DFT results

According to r²SCAN+U, F5 Tl2 V1 [C2/c] has a largest spin moment within a sphere of 1.52 μB, a mean spin splitting in the top 1 eV of filled states of 0.019 eV, a mean spin splitting in the bottom 1 eV of empty states of 0.027 eV and a best other order less best altermagnet of 0.0 meV per magnetic atom.
At the r²SCAN+rVV10 level, FeCH$_3$PO$_3$·H$_2$O [P2$_1$] shows a largest spin moment within a sphere of 3.37 μB, a mean spin splitting in the top 1 eV of filled states of 0.004 eV and a mean spin splitting in the bottom 1 eV of empty states of 0.005 eV.
At the r2SCAN level, Cs1 F11 Tc2 [Ibam] shows a largest spin moment within a sphere of 1.05 μB and a best other order less best altermagnet of -20 meV per magnetic atom.
According to r2SCAN, Ba2 Mn2 N6 Pu1 [R$\bar{3}$m] has a largest spin moment within a sphere of 3.52 μB.
According to r2SCAN, CrGaAl [P42/mmc] has a largest spin moment within a sphere of 2.59 μB.
At the r2SCAN level, Co2 La5 Pd1 [I4/mcm] shows a largest spin moment within a sphere of 0.66 μB.
According to r2SCAN, As4 Co3 La2 Ni1 [P$\bar{4}$m2] has a largest spin moment within a sphere of 1.46 μB.
According to r2SCAN, Cd1 Ce1 [P4/mmm] has a largest spin moment within a sphere of 1.22 μB.